Calculated properties

When a (100)-oriented film of F₄Pd (~12 Å thick, outermost F replaced by Cl) is calculated with vdW-DF3-opt2, the EA is 8.0 eV.